DFT results

Within PW91, MnP-type nickel monogermanide is found to have a density of states N(E) averaged over approximately E_F ± 0.4 eV of 0.313 states/eV per atom.
Within GGA-PBE, Sn2Co2MgS2 [C2/m] is found to have a net spin moment of 0.12 μ_B/atom.